With r²SCAN, we obtain for CuPt2Si2Y (P-3m1) an average Bader volume of Y of 14.9 Å3, an average Bader volume of Pt of 24.1 Å3, an average Bader volume of Cu of 11.0 Å3 and an average Bader volume of Si of 12.7 Å3.
Calculations on Ir4Ni3W2 (C2/m) with r²SCAN yield an average Bader volume of W of 12.5 Å3, an average Bader volume of Ni of 10.3 Å3 and an average Bader volume of Ir of 16.0 Å3.